Li₂CoCrO₄ in C2/m; PBEsol (remark: doubtful); average electron effective mass 1.48 m_0